Formula & Symmetry & System & Theory & Ionization potential [eV] \\
\hline
tetragonal ZnHg$_2$SeTe$_2$ & I-4m2 & (100) face, 9.0 Å film & DFT-PBE & 5.1 \\